- rhombohedral Ti₃NbC₂N₂ (R3m): RPA@r2SCAN ΔE_f -1.24 eV/atom
- tetragonal CeIrGa₃ (I4mm): MS1 (remark: doubtful: it includes the strain energy of another functional's geometry) ΔE_f -0.66 eV/atom